First-principles data

Crystal	Symmetry	Case	Theory	Remark	Result
amorphous multicomponent oxide with In, Ga and Zn cations in a mole ratio of 1:3:6	-	Zn atom (bonded to 4 O; to 3 O without the defect; 2.73 Å from the defect) at interstitial H (charge -1; as a hydroxyl; nearest metals Ga at 2.3 Å, Zn at 2.3 Å, Zn at 2.6 Å, Zn at 2.7 Å and Zn at 2.8 Å)	LAK on r2SCAN geometries	such values missed their lab check; a learned potential made the glass; metals trap two of the electrons, and in HSE06 such forms are almost never as stable as charge +1	QCC C_Q for Zn-67 -30.9 MHz
aqueous cleavage of the Sn-O bond of Sn(OH)3-OGa(OH)2(H2O) (a cluster model of an oxide of In, Ga, Zn or Sn, such as IGZO or ITO) by HF with H3O⁺	-	via initial addition of the incoming ligand to the metal, 1 M etchant as a preformed complex, 3 added explicit waters	ωB97M-V/C-PCM//B3LYP-D4	this method missed its lab check; the metal has fewer neighbors than in many solids, so may react far more easily than its film; the metal may hold too few waters; ωB97M-V's barriers on metals are below measured ones; forms with a further bridge, which can be much lower, were left out	lg(k/s⁻¹) per bond from Eyring theory at 25 °C and c(preassociated etchant) = 1 mol/L -0.1
monoclinic HfO2(-111) with a hydroxylated surface: terminal OH 2.3 nm⁻², bridging OH 2.3 nm⁻², H2O 2.3 nm⁻²	-	reaction O-H* + InMe3 → O-InMe2* + CH4 (first ligand exchange), 1.31 nm² surface cell	transition-state theory on rev-vdW-DF2//r2SCAN+rVV10	r2SCAN+rVV10 missed its lab check on barriers	base-10 logarithm of the per-site rate (s⁻¹, per free site) of barrier crossing from the gas at 1 Torr and 100 °C 3.2; base-10 logarithm of the per-site rate (s⁻¹, per free site) of barrier crossing from the gas at 1 Torr and 200 °C 2.4; base-10 logarithm of the per-site rate (s⁻¹, per free site) of barrier crossing from the gas at 1 Torr and 300 °C 1.9; base-10 logarithm of the per-site rate (s⁻¹, per free site) of barrier crossing from the gas at 1 Torr and 400 °C 1.6
the reaction Pt(CH3)2(cod)* → Pt(CH3)2* + cod* on Pt(111)	-	cod: 1,5-cyclooctadiene	r2SCAN+rVV10//rev-vdW-DF2	this method puts whole depositions too far uphill	reaction energy at infinite separation of the adsorbed species -0.60 eV
polar orthorhombic (Pca21) Hf0.5Zr0.5O2 with N on 3.12% of the anion sites and compensating vacancies on 1.56% of the O sites	-	clamped to the polar phase's (001) plane at 0% biaxial strain, in its own lowest orientation, one quasi-random Hf16Zr16O61N2 cell	r2SCAN+rVV10	-	effective CN of Hf 6.7; average first-shell bond length of Hf 2.134 Å; effective CN of Zr 6.6; average first-shell bond length of Zr 2.144 Å; effective CN of O 3.4; average first-shell bond length of O 2.138 Å
CH3NCH_ads → CH3NC_ads + H_ads on silicon-terminated Mo5Si3(110)	-	-	rev-vdW-DF2	the barrier may be too low, as DFT didn't follow the whole path; a much lower path may exist	length of the breaking C-H bond in the transition state 1.72 Å; absolute value of the transition-state imaginary frequency, frozen slab 229 1/cm; Q_ads^TS (Bader, net) -0.49 e; ΔZPE‡ (forward) -0.18 eV
intermediate minimum on the potential energy surface for the gas-phase ligand exchange IrCl(CO)3 + Si2H6 → IrH(CO)3 + SiH3SiH2Cl	-	singlet, Ir–Cl not yet broken, Ir–H already formed, no other reacting bond present	ωB97X-D3(BJ)	-	r(Si–Cl) for the bond made in the reaction 3.17 Å; Mayer bond order of the new Si–Cl bond made by the reaction 0.08
adsorbed SiH3CH3 splitting into adsorbed CH3 and adsorbed SiH3 on the Si-terminated (10-12) facet of TaSi2, precovered with 3.9 N(CH3)2 nm⁻²	-	surface cell area 1.53 nm²	optB88-vdW//rev-vdW-DF2	the same calculation in rev-vdW-DF2 missed its lab check on clean surfaces' barriers; the surface itself rearranges; the layer rearranges into a higher form than its reference, and a lower one may exist; only an estimate, as no saddle converged	E_a of the reverse step, with the products adsorbed apart as the reference 2.30 eV
reaction Ni(CH2CHCH2)(Cp)* → Ni(cyclo[CCHCHCHCH])(CH2CHCH2)* + H* on Al/Ni-terminated NiAl(110)	-	-	harmonic transition-state theory on r2SCAN+rVV10//rev-vdW-DF2	the same calculation in rev-vdW-DF2 missed its lab check on barriers; an adsorbate's ring lies on the surface, and has nearly left its metal	common logarithm of the rate constant of the back reaction in s⁻¹ per site, at 300 °C and unit coverages -2.3
interstitial Ag atom in a-SiO2 with an OH:Si ratio of 1:6	-	net charge +2, mean of per-cell minimum-energy sites	DFT (r2SCAN)	this method missed its lab check; the glass is a bond-switching model; an electronic state is unsure	distance between Ag and the closest atom 2.17 Å
Ga2O3 in the amorphous phase	-	O atom (neighbours Ga at 1.82 Å (which has 4 O), Ga at 1.83 Å (4 O), Ga at 2.18 Å (5 O); 2.43 Å from the defect) at an O vacancy (charge +2; the missing O was bonded to 3 Ga; nearest metals Ga at 1.9 Å, Ga at 2.1 Å, Ga at 2.4 Å, Ga at 3.5 Å and Ga at 3.5 Å)	r2SCAN with half a core hole	such values missed their lab check; a learned potential made the glass	ΔE_onset (O K-edge XAS, relative to the same atom without the defect) -0.29 eV; O K-edge absorption centroid shift relative to the same atom without the defect -0.30 eV
non-crystalline In-Ga oxide of metal composition In:Ga = 1:5	-	O atom (bonded to 3 Ga at 1.88 to 1.93 Å), quenched, defect-free, sample ID 5	r2SCAN with semicore states	such values missed their lab check; a learned potential made the glass	C_Q(¹⁷O) 6.80 MHz
amorphous multicomponent oxide with In, Ga and Zn cations in a mole ratio of 3:2:1	-	O atom (bonded to 3 In and 1 Zn; 2.72 Å from the defect) at an O vacancy with one H 3.5 Å away (charge -1; as H on metal; the missing O was bonded to 1 Ga and 3 Zn; the metals nearest to the vacant site are Zn at 1.5 Å, Ga at 1.7 Å, Zn at 2.0 Å, In at 3.3 Å and Ga at 3.5 Å)	LAK on r2SCAN geometries	such values missed their lab check; a learned potential made the glass; metals trap two of the electrons, and in HSE06 such forms are almost never as stable as charge +1	C_Q(¹⁷O) -2.73 MHz
the reaction CH3C* → CH2C* + H* on Al/Cu-terminated η2-CuAl(001) (axes b < c < a)	-	-	RPBE//rev-vdW-DF2	not checked against measurements	reaction energy at infinite separation of the adsorbed species 0.44 eV
adsorbate-free β-Si3N4(0001) surface	-	band of the C-H stretch of CH3 bonded to two Si (the highest in wavenumber of 3 such; one mode per cell) at the reacting site after the step SiMe3(NMe2) → SiMe3* + NMe2*, cell area 1.5 nm²	DFT (PBEsol)	the product may have lower forms	average interatomic distance in the bonds that stretch 1.098 Å
antipolar orthorhombic (Pbca) HfO2 with Y on 12.5% of the cation sites and compensating vacancies on 3.12% of the O sites	-	clamped to the polar phase's (111) plane at -2% biaxial strain, in its own lowest orientation, one quasi-random Hf28Y4O62 cell	DFT (r2SCAN)	not checked against measurements	computed bandgap (counting any defect levels) 4.58 eV
Si0.5Ge0.5(100)-(2×1), with one Cl on each dimer atom	-	surface Si atom (bonded to Cl and 2 Ge, and to Cl of the adsorbate; 1.1 Å below the adsorbate-free surface's top heavy atom) beside reacted Cl2 (split into 2 × Cl (on Si)), coverage 0.82 per nm²	PBEsol ΔSCF on r2SCAN+rVV10 geometries	one random arrangement of the alloy; other products may be lower	BE(Si 2p3/2) relative to E_vac of the surface prior to adsorption (single-line experimental calibration) 106.74 eV; Si 2p3/2 BE shift from the substrate signal 1.37 eV
rock-salt ZrN	Fm-3m	Nb migration by the vacancy mechanism, path: the lowest for long-range travel, on Zr's site, paired with a vacancy of Zr	DFT (r2SCAN)	not checked against measurements	diffusion barrier 4.24 eV
wurtzite Al0.75Sc0.25N with Si on 2.08% of the cation sites and C on 2.08% of the anion sites	-	stress-free, one quasi-random Al35Sc12SiCN47 cell, lowest unconstrained path found for polarization reversal in 48 formula units	HSE06 on r2SCAN+rVV10 geometries	-	computed bandgap (at the transition state) 3.90 eV
Nb(cyclo[CCHCHCHCH]) adsorbed on Si-terminated NbSi2(10-12) precovered with 15.6 Si per nm²	-	surface cell area 1.53 nm²	r2SCAN+rVV10//rev-vdW-DF2	the same calculation in rev-vdW-DF2 missed its lab check on clean surfaces; the surface itself rearranges; the layer rearranges into a lower form than its reference; the layer has a lower arrangement that the search missed; the layer is metastable	energy of formation from Nb(s), CH4(g) and H2(g) 4.24 eV
bare GaN(10-10) surface	-	ordered monolayer of the phosphonic acid C11H26NO3P (R-PO(OH)2 → RPO3H* + H*, R = 11-aminoundecyl, H* on a surface anion), areal density 3.04 nm⁻², 1-molecule supercell	rev-vdW-DF2	this kind of calculation missed its lab check; protons moved, so the layer isn't quite the equation's product	monolayer thickness (top atom of the uncoated surface to top atom of the molecules, excluding H) 11.2 Å
α-aluminum oxide	R-3c	Ga_Al–Mg_Al pair, charge +2, spin 3/2, about C1 symmetry, nucleus: O with 4 Al at 1.87 to 2.02 Å, 4.59 Å from the atom with the most spin	hybrid DFT (HSE06)	-	¹⁷O A-tensor eigenvalue of smallest magnitude 0.89 MHz; intermediate-magnitude principal value of the ¹⁷O hyperfine tensor 0.99 MHz; ¹⁷O principal hyperfine coupling constant (largest in magnitude) -21.6 MHz; A_iso^core(¹⁷O) 6.20 MHz
4H-silicon carbide	P63mc	B_C–Si_C pair, 4H polytype, charge 0, spin 1/2, on the quasi-cubic site of C and the quasi-cubic site of C, about C1 symmetry, nucleus: C with 4 Si at 1.88 to 1.89 Å, 3.11 Å from the atom with the most spin	DD-PBE0 on HSE06 geometries	-	¹³C isotropic hyperfine parameter a_iso 19.8 MHz; axial component b of the carbon-13 hyperfine tensor (A∥ = a + 2b) 5.34 MHz; Voronoi spin population of the atom 0.051 electrons
C-type yttria	-	Al_Y–Zr_Y pair, charge +1, on the Y site with 6 O at 2.28 Å and the Y site with 6 O at 2.25 to 2.33 Å, atom: O with 1 Zr at 2.05 Å and 2 Y at 2.22 to 2.26 Å, 2.1 Å from the defect	PBEsol ΔSCF on r2SCAN geometries	such values missed their lab check	O 1s core-level shift relative to the perfect crystal 0.06 eV